Calculated properties

formula, symmetry, method, remark, result
GaAl2Cd3Sb3Te3, Cm, r²SCANh, doubtful: it includes the strain energy of another functional's geometry, CdAlSbTe–CdGaSbTe mixing energy (R3m endmembers as reference) 0.136 meV/atom
Ga2AlCd3Sb3Te3, Cm, hybrid DFT (HSE06), -, CdAlSbTe–CdGaSbTe mixing energy (R3m endmembers as reference) 0.681 meV/atom; orientationally averaged effective hole mass (harmonic average) 0.136 m0